compound & symmetry & system & experimental value & method & remark & formation energy per atom [eV atom⁻¹] \\
\hline
Hf$_{2}$TiVO$_{8}$ & C222 & - & - & DFT (LDA) & doubtful: it includes the strain energy of another functional's geometry & -3.36 \\
Rb2Au2I3Cl3 & P1 & - & - & PET-OMat-S+D3(BJ) (machine-learned potential) & - & -1.08 \\
Nb$_{2}$O$_{5}$ (niobium pentoxide) & Pmmn & - & Nb2O5 (high-temperature form, P2/m): formation enthalpy -454 kcal/mol (298 K) & DFT-PBEsol & - & -2.70 \\
cubic strontium fluoride & - & - & formation enthalpy -1217.1 kJ/mol (298 K) & DFT-PBE & doubtful: it includes the strain energy of another functional's geometry & -3.93 \\
ordered Hg$_{0.5}$Zn$_{0.5}$S & P3m1 & - & - & PET-MAD-S 1.6 (machine-learned potential) & - & -0.59 \\
VSn$_{2}$S$_{2}$Se$_{4}$ & C2/m & two-dimensional (2D) nanosheet, 1L & - & DFT-PBEsol & doubtful: it includes the strain energy of another functional's geometry & -0.44 \\
NiAgCu$_{2}$ & I$\bar{4}$m2 & - & - & DFT (LDA) & doubtful: it includes the strain energy of another functional's geometry & 0.14 \\
HfSeTe & P3m1 & - & - & PET-MAD-S 1.6 (machine-learned potential) & doubtful: it includes the strain energy of another functional's geometry & -1.25 \\
ZrAs$_{2}$ (zirconium diarsenide) & Pnma & - & - & DFT-PBE & - & -0.86 \\
Y3In3AlGaN8 & Cm & - & - & SevenNet-0+D3(BJ) (machine-learned potential) & - & -0.80 \\
cubic scandium nitride & - & - & formation enthalpy -67.5 kcal/mol & AM05 & doubtful: it includes the strain energy of another functional's geometry & -2.21 \\
ordered YTa$_{0.5}$Nb$_{0.5}$O$_{4}$ & P1 & - & - & DFT-PBE & doubtful: it includes the strain energy of another functional's geometry & -3.13 \\